| crystal | symmetry | case | method | remark | result |
|---|---|---|---|---|---|
| antiperovskite Ni<sub>3</sub>CdC (100) surface | - | - | r2SCAN meta-GGA | on the NiCd side of (100), nearest to Ni | r2SCAN activation energy for H<sub>2</sub> dissociation from the gas phase 0.05 eV; r2SCAN activation energy for dissociation of adsorbed H<sub>2</sub> 0.12 eV; transition-state energy E<sub>TS</sub> for dissociative adsorption of H<sub>2</sub> (r²SCAN) -0.39 eV; E<sub>FS</sub>(H<sub>2</sub> dissociation, adjacent fragments, r²SCAN) -0.42 eV |
| TiPtSi (210) surface | Pnma | - | r2SCAN meta-GGA | on (210), nearest to Si and Ti | r2SCAN activation energy for H<sub>2</sub> dissociation from the gas phase 0.07 eV; r2SCAN activation energy for dissociation of adsorbed H<sub>2</sub> 0.43 eV; transition-state energy E<sub>TS</sub> for dissociative adsorption of H<sub>2</sub> (r²SCAN) 0.07 eV; E<sub>FS</sub>(H<sub>2</sub> dissociation, adjacent fragments, r²SCAN) -0.03 eV |
| Nd<sub>3</sub>Cu<sub>4</sub>Si<sub>4</sub> (121) surface | Immm | - | r2SCAN meta-GGA | on (121), nearest to Cu | r2SCAN activation energy for H<sub>2</sub> dissociation from the gas phase 0.08 eV; r2SCAN activation energy for dissociation of adsorbed H<sub>2</sub> 0.23 eV; transition-state energy E<sub>TS</sub> for dissociative adsorption of H<sub>2</sub> (r²SCAN) 0.08 eV |
| Tb3Cu4Si4 | Immm | (121) surface | r2SCAN meta-GGA | on (121), nearest to Si and Tb | r2SCAN activation energy for H<sub>2</sub> dissociation from the gas phase 0.19 eV; r2SCAN activation energy for dissociation of adsorbed H<sub>2</sub> 0.40 eV; transition-state energy E<sub>TS</sub> for dissociative adsorption of H<sub>2</sub> (r²SCAN) 0.19 eV |
| ZrAlSb | P4/nmm | (001) surface | r2SCAN meta-GGA | - | r2SCAN activation energy for H<sub>2</sub> dissociation from the gas phase 1.78 eV; r2SCAN activation energy for dissociation of adsorbed H<sub>2</sub> 1.95 eV; transition-state energy E<sub>TS</sub> for dissociative adsorption of H<sub>2</sub> (r²SCAN) 1.78 eV; r2SCAN E<sub>ads</sub>(H<sub>2</sub>, molecular) -0.17 eV |
| GaAl<sub>2</sub>B<sub>3</sub> (0001) surface | P-3m1 | - | r2SCAN meta-GGA | - | r2SCAN activation energy for H<sub>2</sub> dissociation from the gas phase 0.96 eV; transition-state energy E<sub>TS</sub> for dissociative adsorption of H<sub>2</sub> (r²SCAN) 0.96 eV |
| Fe<sub>2</sub>AlSi<sub>3</sub> (201) surface | P4/nmm | - | r2SCAN meta-GGA | on (201), nearest to Fe | r2SCAN activation energy for H<sub>2</sub> dissociation from the gas phase 0.07 eV; r2SCAN activation energy for dissociation of adsorbed H<sub>2</sub> 0.00 eV; transition-state energy E<sub>TS</sub> for dissociative adsorption of H<sub>2</sub> (r²SCAN) -0.69 eV; E<sub>FS</sub>(H<sub>2</sub> dissociation, adjacent fragments, r²SCAN) -1.06 eV |